Calculated properties

amorphous In-Ga-Zn-O (In:Ga:Zn = 5:1:6), O atom (neighbours Zn at 2.12 Å (which has 5 O), In at 2.13 Å (4 O), In at 2.15 Å (4 O); 2.11 Å from the defect) at an O vacancy (charge +1; the missing O was bonded to 2 In and 2 Zn; nearest metals Zn at 2.0 Å, In at 2.0 Å, In at 2.1 Å, Zn at 2.2 Å and Zn at 3.1 Å); r2SCAN meta-GGA (remark: a learned potential made the glass; it may ionize in a larger cell; this form is never the stable one in HSE06); local s spin magnetization inside the PAW sphere: 0.006 electrons; p spin population ρ$_p$ inside the atom's PAW sphere: 0.066 electrons
Si2N2O [Cmc21], O on N's site next to interstitial H, charge +1, spin 1/2, about C1 symmetry, nucleus: Si with 1 O at 1.62 Å and 3 N at 1.72 to 1.73 Å, 2.85 Å from the atom with the most spin; PBEsol on HSE06 geometries (remark: this charge is never the stable one); ∫(ρ↑ − ρ↓) dV over the atom's Voronoi cell: 0.000 electrons
cyclo-C(CH$_2$CH$_3$)CH$_2$CH$_2$CH$_2$CH$_2$ adsorption structure on NiAl(110) with Al/Ni surface termination; optB88-vdW//rev-vdW-DF2 (remark: the same calculation in rev-vdW-DF2 missed its lab check); E$_{form}$ using CH$_4$ gas and H$_2$ gas as references: 5.16 eV
Si-doped polar orthorhombic (Pca2_1) ZrO$_2$ with Si on 3.12% of the cation sites and uncompensated vacancies on 1.56% of the O sites, stress-free, Zr$_{31}$SiO$_{63}$ SQS supercell, one configuration; GGA-PBEsol (remark: not checked against measurements); B$_{VRH}$: 202 GPa; VRH shear modulus: 97 GPa